DFT results

When a Ta atom (bonded to 5 Cl, and to O of the surface) of intact adsorbed TaCl5 on hydroxylated α-Al₂O₃(0001) (15.3 bridging OH/nm²) (at a coverage of 0.73/nm²) is calculated with r²SCAN on r²SCAN+rVV10 geometries (remark: a bond of the surface opens), the Bader charge of Ta (ground state) is 2.63 e.

We ran ωB97M-V/SMD//B3LYP-D4 with no outer waters and a literature proton hydration energy on the dissociation of [Pb(C₂H₃N₃)(H₂O)₅]²⁺ into [Pb(C₂H₂N₃)(H₂O)₃]⁺, H⁺ and 2 H₂O in water (ligand, in any protonation state: 1,2,4-triazole) (remark: this method missed its lab check; the method's mean absolute error on like measurements is 4.1 log units) and found that its pKa at 25 °C is 2.8 and its standard Gibbs energy of reaction at 25 °C is 15.7 kJ/mol.

We ran PBE0-D3(BJ)//ωB97X-D3(BJ) on the reaction AlH(NH₂)(g) + e⁻ → Al(NH₂)(g) + H⁻(g) (remark: not checked against measurements) and found that its thermochemical threshold energy at 0 K is 1.21 eV.

When the gas-phase dissociative ionization e⁻ + Ru(NMe2)2 → Ru(NMe2) + NMe2⁺ + 2 e⁻ is calculated with ωB97M-V//ωB97X-D3(BJ) (remark: not checked against measurements; a ground state's spin is unsure; the ion is taken intact, though it has a lower isomer), the thermochemical threshold energy at 0 K is 11.60 eV.

When the band of the bend of OH bonded to Ge (mixed with the rock of CH3 bonded to C; the higher in wavenumber of 2 such; one mode per cell) at the reacting site after the step O-H* + Hf(NEtMe)4 → O-Hf(NEtMe)3* + HNEtMe on Ge(100)-(2×1), with one OH and one H on each dimer, and every OH on the same side of the row (1.3 nm² cell) is calculated with r²SCAN+rVV10 (remark: the product may have lower forms), the harmonic wavenumber is 1091 cm-1.

When cyclo[CH2CH2CH2CH2CH2CH] adsorbed on Mo/Si-terminated tetragonal MoSi2(110) is calculated with optB88-vdW//rev-vdW-DF2 (remark: the same calculation in rev-vdW-DF2 missed its lab check), the formation energy (against CH4(g) and H2(g)) is 3.68 eV.

When W-substituted Ti(0001) (one host atom replaced in the top layer) is calculated with RPBE on rescaled rev-vdW-DF2 geometries (remark: the same calculation in rev-vdW-DF2 missed its lab check on pure metals; magnetic, but relaxed without spin; reference state: magnetic, but relaxed without spin), the segregation energy (from the like site 4.5 Å deep, negative if this site is favored) is -0.08 eV.

When a substitutional tin impurity at the silicon site in N₂OSi₂ (space group Cmc2₁) (spin-polarized, total moment 0 μB at charge state 0 and 1 μB at charge state -1) is calculated with r²SCAN (remark: one charge is never the lowest (negative U); such values missed their lab check), the emission width at 0 K (hole capture at charge -1) is 0.59 eV.

When a substitutional zirconium impurity at the cobalt site in CoSi (space group P2₁3) is calculated with r²SCAN (remark: it's magnetic in only some functionals), the relaxation volume (216-site supercell) is 17.7 Å³, the distance from the defect atom to the nearest Si atom is 2.51 Å, the displacement of the Zr defect atom from the center of its site is 0.07 Å and the Bader charge of the Zr defect atom is 1.38 e.

When a substitutional gold impurity at the carbon site in 4H-CSi (space group P6₃mc) (4H, hexagonal carbon site, +3 charge state, defect density 1e20 cm⁻³, electron-phonon scattering neglected) is calculated with r²SCAN + T-matrix and Boltzmann transport (remark: this method missed its lab check on dopants that give free carriers), the mean phonon-defect scattering rate from the mass change alone (2 THz) is 5.2 ns⁻¹, the mean phonon-defect scattering rate from the mass change alone (3 THz) is 70 ns⁻¹, the mean phonon-defect scattering rate from the mass change alone (4 THz) is 860 ns⁻¹, the mean phonon-defect scattering rate from the mass change alone (6 THz) is 130 ns⁻¹, the mean phonon-defect scattering rate from the mass change alone (8 THz) is 62 ns⁻¹ and the mean phonon-defect scattering rate from the mass change alone (12 THz) is 79 ns⁻¹.

We ran PBEsol (partly with r²SCAN force constants) + T-matrix and Boltzmann transport on Ga on In's site in wurtzite InN (space group P63mc) (neutral, 1e20 defects/cm³, averaged over directions) (remark: the same calculation in r2SCAN missed its lab check; the host's gap nearly or wholly closes in this functional) and found that its lattice thermal conductivity at 300 K (with only the defect's mass change) is 84.5 W/(m K) and its lattice thermal conductivity at 300 K (with only the defect's force-constant change) is 92.1 W/(m K).

We ran HSE06-D3(BJ)//r²SCAN+rVV10 on imidazole adsorbed on a-SiO₂ (4.1 OH/nm²) (lateral cell area: 1.45 nm²) (remark: not checked against measurements; one patch of a glass that a learned potential made; the slab has a lower form) and found that its molecular adsorption energy (negative if bound) is -1.36 eV.